Computed values

the SiO$_{2}$ model cluster Si(OSiH$_{3}$)$_{2}$F-OSiH$_{3}$ at the second transition state of its silicon–oxygen bond scission by NH$_{3}$ in aqueous medium (3 further explicit waters, etchant at 1 mol/L, associative path; at this point: Si-O forms) was studied in ωB97M-V/SMD//B3LYP-D4, where its Wiberg bond order (WBO) of the silicon–oxygen bond to the leaving group equals 0.63, its IAO atomic charge at the Si centre equals 1.88 e, its IAO charge on the leaving O equals -1.00 e and its bond order (Wiberg) of the nascent Si–O bond equals 0.08. the first transition state in the aqueous cleavage of the Si-O bond of Si(OSiH3)2(CH3)-OSiH3 (a cluster model of a low-k organosilicate) by water (3 further explicit waters, in pure water, associative path; at this point: Si-O forms and 2 H transfers) was studied in ωB97M-V/SMD//B3LYP-D4, where its Wiberg bond order (WBO) of the silicon–oxygen bond to the leaving group equals 0.66, its IAO atomic charge at the Si centre equals 1.76 e, its IAO charge on the leaving O equals -1.01 e and its bond order (Wiberg) of the nascent Si–O bond equals 0.47. the second transition state in the aqueous cleavage of the Si-O bond of Si(OH)2-O in the ring Si(OH)2O(SiH2O)2 (a cluster model of strained SiO2) by F⁻ (3 further explicit waters, etchant at 1 mol/L, associative path; at this point: Si-O breaks) was studied in ωB97M-V/SMD//B3LYP-D4, where its Wiberg bond order (WBO) of the silicon–oxygen bond to the leaving group equals 0.24, its IAO atomic charge at the Si centre equals 1.93 e and its IAO charge on the leaving O equals -1.04 e. Within ωB97M-V/SMD//B3LYP-D4, the first transition state in the aqueous cleavage of the Si-O bond of Si(OH)F2-OSiH3 (a cluster model of SiO2) by two HF (3 further explicit waters, etchant at 1 mol/L, its parts already together, associative path; at this point: Si-F forms) is found to have a Wiberg bond order (WBO) of the silicon–oxygen bond to the leaving group of 0.74, an IAO atomic charge at the Si centre of 2.03 e, an IAO charge on the leaving O of -1.02 e and a bond order (Wiberg) of the nascent Si–F bond of 0.19. Within ωB97M-V/SMD//B3LYP-D4, the third transition state in the aqueous cleavage of the Si-O bond of Si(OH)F2-OSiH3 (a cluster model of SiO2) by HF2⁻ (4 further explicit waters, etchant at 1 mol/L, associative path; at this point: H transfer) is found to have a Wiberg bond order (WBO) of the silicon–oxygen bond to the leaving group of 0.42, an IAO atomic charge at the Si centre of 1.96 e and an IAO charge on the leaving O of -0.91 e. the second transition state in the aqueous cleavage of the Si-O bond of Si(OH)2F-OSiH3 (a cluster model of SiO2) by water (helped by H2PO4⁻) (3 further explicit waters, etchant at 1 mol/L, associative path; at this point: H transfer) was studied in ωB97M-V/SMD//B3LYP-D4, where its Wiberg bond order (WBO) of the silicon–oxygen bond to the leaving group equals 0.68, its IAO atomic charge at the Si centre equals 1.91 e and its IAO charge on the leaving O equals -1.02 e. Within ωB97M-V/SMD//B3LYP-D4, the first transition state in the aqueous cleavage of the Si-O bond of Si(OPO(OH)2)(OSiH3)2-OSiH3 (a cluster model of SiO2) by F⁻ (3 further explicit waters, etchant at 1 mol/L, associative path; at this point: Si-F forms and H transfer) is found to have a Wiberg bond order (WBO) of the silicon–oxygen bond to the leaving group of 0.63, an IAO atomic charge at the Si centre of 1.90 e, an IAO charge on the leaving O of -1.01 e and a bond order (Wiberg) of the nascent Si–F bond of 0.22. Within ωB97M-V/SMD//B3LYP-D4, the sixth transition state in the aqueous cleavage of the Si-O bond of SiF3-OSi(NH2)3 (a cluster model of silicon oxynitride) by water (helped by H3PO4) (3 further explicit waters, etchant at 1 mol/L, associative path; at this point: Si-O breaks) is found to have a Wiberg bond order (WBO) of the silicon–oxygen bond to the leaving group of 0.17, an IAO atomic charge at the Si centre of 1.97 e and an IAO charge on the leaving O of -0.87 e. the first-formed intermediate in the aqueous reaction of HF with the SiO$_{2}$ model cluster Si(OH)$_{3}$-OSi(OSiH$_{3}$)$_{3}$ that cleaves the silicon–oxygen bond (3 further explicit waters, etchant at 1 mol/L, associative path; at this point: adduct) was studied in ωB97M-V/SMD//B3LYP-D4, where its Wiberg bond order (WBO) of the silicon–oxygen bond to the leaving group equals 0.66, its IAO atomic charge at the Si centre equals 1.92 e, its IAO charge on the leaving O equals -1.02 e and its WBI of the newly formed Si–F bond equals 0.49. Within ωB97M-V/SMD//B3LYP-D4, the second transition state in the aqueous cleavage of the Si-O bond of Si(CH3)2(OH)-OSi(OH)3 (a cluster model of a low-k organosilicate) by HF (3 further explicit waters, etchant at 1 mol/L, associative path; at this point: Si-O breaks and H transfer) is found to have a Wiberg bond order (WBO) of the silicon–oxygen bond to the leaving group of 0.35, an IAO atomic charge at the Si centre of 1.71 e and an IAO charge on the leaving O of -0.98 e. Within ωB97M-V/SMD//B3LYP-D4, the second intermediate in the aqueous cleavage of the Si-O bond of SiF3-OB(OH)2 (a cluster model of borosilicate glass) by OH⁻ (3 further explicit waters, etchant at 1 mol/L, associative path; at this point: adduct) is found to have a Wiberg bond order (WBO) of the silicon–oxygen bond to the leaving group of 0.51, an IAO atomic charge at the Si centre of 1.95 e and an IAO charge on the leaving O of -0.87 e. the second intermediate in the aqueous cleavage of the Si-O bond of SiH(OH)2-OSiH3 (a cluster model of hydrogen silsesquioxane) by HF with H3O⁺ (3 further explicit waters, etchant at 1 mol/L, its parts already together, associative path; at this point: adduct) was studied in ωB97M-V/SMD//B3LYP-D4, where its Wiberg bond order (WBO) of the silicon–oxygen bond to the leaving group equals 0.31, its IAO atomic charge at the Si centre equals 1.70 e, its IAO charge on the leaving O equals -0.84 e and its WBI of the newly formed Si–F bond equals 0.54. Within ωB97M-V/SMD//B3LYP-D4, the intermediate in the aqueous cleavage of the Si-O bond of SiH(SiH3)2-OH (a cluster model of silicon) by HF with H3O⁺ (3 further explicit waters, etchant at 1 mol/L, its parts already together, associative path; at this point: adduct) is found to have a Wiberg bond order (WBO) of the silicon–oxygen bond to the leaving group of 0.16, an IAO atomic charge at the Si centre of 0.69 e, an IAO charge on the leaving O of -0.76 e and a WBI of the newly formed Si–F bond of 0.50. the first transition state in the aqueous cleavage of the Si-O bond of Si(OSiH3)2F-OSiH3 (a cluster model of SiO2) by H2O2 (keeping its O-O bond) (3 further explicit waters, etchant at 1 mol/L, associative path; at this point: Si-O forms and H transfer) was studied in ωB97M-V/SMD//B3LYP-D4, where its Wiberg bond order (WBO) of the silicon–oxygen bond to the leaving group equals 0.72, its IAO atomic charge at the Si centre equals 1.91 e, its IAO charge on the leaving O equals -1.01 e and its bond order (Wiberg) of the nascent Si–O bond equals 0.37. the fourth transition state in the aqueous cleavage of the Si-O bond of SiF3-OAs(OH)2 (a cluster model of arsenic-doped oxide) by acid hydrolysis with H3O⁺ (3 further explicit waters, etchant at 1 mol/L, associative path; at this point: Si-O breaks) was studied in ωB97M-V/SMD//B3LYP-D4, where its Wiberg bond order (WBO) of the silicon–oxygen bond to the leaving group equals 0.27, its IAO atomic charge at the Si centre equals 2.04 e and its IAO charge on the leaving O equals -0.78 e. Within ωB97M-V/SMD//B3LYP-D4, aqueous Si(OH)2-O in the ring Si(OH)2O(Si(OH)2O)3 (before any attack on the bond shown by the dash) is found to have a Wiberg bond order (WBO) of the silicon–oxygen bond to the leaving group of 0.69, an IAO atomic charge at the Si centre of 1.97 e, an IAO charge on the leaving O of -1.02 e, a HOMO energy level (E$_{HOMO}$) of -11.429 eV and an orbital energy of the possibly diffuse LUMO of 0.392 eV. Within ωB97M-V/SMD//B3LYP-D4, the second transition state in the aqueous cleavage of the Si-O bond of Si(OH)2F-OSi(OH)3 (a cluster model of SiO2) by water (helped by acetic acid) (3 further explicit waters, etchant at 1 mol/L, associative path; at this point: 2 H transfers) is found to have a Wiberg bond order (WBO) of the silicon–oxygen bond to the leaving group of 0.45, an IAO atomic charge at the Si centre of 1.92 e and an IAO charge on the leaving O of -0.96 e. the third transition state in the aqueous cleavage of the Si-O bond of SiF2-O in the ring SiF2O(SiH2O)4 (a cluster model of SiO2) by HF with H3O⁺ (3 further explicit waters, etchant at 1 mol/L, its parts already together, associative path; at this point: Si-O breaks) was studied in ωB97M-V/SMD//B3LYP-D4, where its Wiberg bond order (WBO) of the silicon–oxygen bond to the leaving group equals 0.24, its IAO atomic charge at the Si centre equals 2.07 e and its IAO charge on the leaving O equals -0.86 e. the first transition state in the aqueous cleavage of the Si-O bond of SiH3-OH by HF with H3O⁺ (3 further explicit waters, etchant at 1 mol/L, its parts already together, associative path; at this point: Si-F forms and 3 H transfers) was studied in ωB97M-V/SMD//B3LYP-D4, where its Wiberg bond order (WBO) of the silicon–oxygen bond to the leaving group equals 0.56, its IAO atomic charge at the Si centre equals 1.02 e, its IAO charge on the leaving O equals -0.83 e and its bond order (Wiberg) of the nascent Si–F bond equals 0.21. the third transition state in the aqueous cleavage of the Si-O bond of Si(OH)3-OSi(OH)3 (a cluster model of SiO2) by water (helped by H3PO4) (3 further explicit waters, etchant at 1 mol/L, associative path; at this point: Si-O breaks and 2 H transfers) was studied in ωB97M-V/SMD//B3LYP-D4, where its Wiberg bond order (WBO) of the silicon–oxygen bond to the leaving group equals 0.29, its IAO atomic charge at the Si centre equals 1.88 e and its IAO charge on the leaving O equals -0.86 e. Within ωB97M-V/SMD//B3LYP-D4, the second transition state in the aqueous cleavage of the Si-O bond of Si(OH)3-OSi(OH)3 (a cluster model of SiO2) by HF2⁻ with NH4⁺ (3 further explicit waters, etchant at 1 mol/L, its parts already together, associative path; at this point: 2 H transfers) is found to have a Wiberg bond order (WBO) of the silicon–oxygen bond to the leaving group of 0.43, an IAO atomic charge at the Si centre of 1.92 e and an IAO charge on the leaving O of -0.92 e. the third transition state in the aqueous cleavage of the Si-O bond of SiF3-OSi(OH)3 (a cluster model of SiO2) by water (helped by ethylenediamine) (3 further explicit waters, etchant at 1 mol/L, associative path; at this point: Si-O forms and H transfer) was studied in ωB97M-V/SMD//B3LYP-D4, where its Wiberg bond order (WBO) of the silicon–oxygen bond to the leaving group equals 0.60, its IAO atomic charge at the Si centre equals 1.98 e, its IAO charge on the leaving O equals -1.02 e and its bond order (Wiberg) of the nascent Si–O bond equals 0.07. Within ωB97M-V/SMD//B3LYP-D4, the first transition state in the aqueous cleavage of the Si-O bond of Si(OSiH3)3-OH (a cluster model of SiO2) by H3PO4 with H3O⁺ (3 further explicit waters, etchant at 1 mol/L, its parts already together, associative path; at this point: Si-O forms and H transfer) is found to have a Wiberg bond order (WBO) of the silicon–oxygen bond to the leaving group of 0.53, an IAO atomic charge at the Si centre of 1.89 e, an IAO charge on the leaving O of -0.78 e and a bond order (Wiberg) of the nascent Si–O bond of 0.32. Within ωB97M-V/SMD//B3LYP-D4, the second intermediate in the aqueous cleavage of the Si-O bond of SiF3-OH by OH⁻ (3 further explicit waters, etchant at 1 mol/L, associative path; at this point: adduct) is found to have a Wiberg bond order (WBO) of the silicon–oxygen bond to the leaving group of 0.57, an IAO atomic charge at the Si centre of 1.94 e and an IAO charge on the leaving O of -0.90 e.